First-principles data

At the PBEsol level, orthorhombic Al3NiY (Pnma) (r2SCAN cell and atomic positions, with c > a > b) shows a Sharvin conductance per unit area through the (001) plane of 0.236 ×10¹⁵ S/m², a Sharvin conductance per unit area through the (100) plane of 0.288 ×10¹⁵ S/m², a Sharvin conductance per unit area through the (010) plane of 0.604 ×10¹⁵ S/m², a Sharvin conductance per unit area through the (110) plane of 0.555 ×10¹⁵ S/m², a Sharvin conductance per unit area through the (101) plane of 0.281 ×10¹⁵ S/m² and a Sharvin conductance per unit area through the (011) plane of 0.574 ×10¹⁵ S/m².
According to transition-state theory on rev-vdW-DF2//r²SCAN+rVV10 (no better than guessing on published processes), the initial uptake of (cyclopentadienyl)tris(dimethylamido)hafnium after the inhibitor methanesulfonic acid (100 Pa; a full layer wherever it stays) on clean Cu(111) compared with amorphous HfO2 with an OH density of 6.7 nm⁻² (p_precursor = 10 Pa) (remark: this method missed its lab check on sticking probabilities; first steps on ideal surfaces, not a film's selectivity; one patch of a glass that a learned potential made; the limits are for a further step that takes 1 s or no time; this approach missed its lab check on selectivity; uptake on Cu(111) is rough; uptake on HfO2 is rough) has a lower limit of log10 r_uptake(Cu(111)) − log10 r_uptake(HfO2) at 150 °C of 6.3 and an upper limit of log10 of the uptake rate on Cu(111) over that on HfO2 at 150 °C of 7.5.
According to B3LYP-D4/C-PCM, the first transition state in the aqueous cleavage of the Si-O bond of Si(OH)F2-OH by HF2⁻ (3 further explicit waters, etchant at 1 mol/L, associative path; at this point: Si-F forms) has a Si–O(leaving group) distance of 1.611 Å, a magnitude of the unstable-mode frequency of 159 1/cm, a forming Si–F bond distance of 2.251 Å and a ∠(forming bond, bond to LG) of 86 deg.
At the r2SCAN level, an O atom (bonded to 3 In and 1 Zn; 3.52 Å from the defect) at an O vacancy (charge +2; the missing O was bonded to 4 In; nearest metals In at 2.3 Å, In at 2.4 Å, In at 2.4 Å, In at 2.8 Å and In at 3.4 Å) in amorphous In-Ga-Zn oxide (In:Ga:Zn = 10:1:1) (remark: such values missed their lab check; a learned potential made the glass) shows a ¹⁷O C_Q of 2.89 MHz and an electric field gradient asymmetry parameter of 0.61.
According to r²SCAN+rVV10, the etch step (*Si)3SiBr + HBr(g) → (*Si)2SiBr2 + *SiH (HBr breaking the Si-Si back bond) on Si(111) surface with each topmost Si atom bonded to one H atom (1.15 nm² surface cell) has a zero-point contribution to the adsorption energy of the reactant of 0.03 eV.
According to PBEsol, polar o-HfO2 with 3.12% of the cations replaced by Ca and 1.56% of the O sites left vacant as compensation ((111) film, +2% biaxial strain, Hf31CaO63 SQS cell, single domain, axis 1 = long axis, axis 3 ∥ P (fluorite reference)) (remark: not checked against measurements) has a C11 of 298 GPa, a C22 of 365 GPa, a C33 of 368 GPa, a C23 of 115 GPa, a C13 of 86 GPa and a C12 of 112 GPa.
According to ωB97X-D3(BJ), gaseous Sn(OAc)2 (name: bis(acetato)tin) has a Hirshfeld atomic charge of Sn of 0.50 e and a Hirshfeld charge on each acetato ligand of -0.25 e.
At the a collision-limit estimate on PBE0-D3(BJ) level, the gas-phase reaction Fe(C6H6)(C4H6) → Fe(C4H6) + C6H6 (C4H6: butadiene) (remark: not checked against measurements) shows an upper-limit estimate of log10(k∞ / s⁻¹) at T = 200 °C of 4.7, an upper-limit estimate of log10(k∞ / s⁻¹) at T = 300 °C of 7.5 and an upper-limit estimate of log10(k∞ / s⁻¹) at T = 400 °C of 9.4.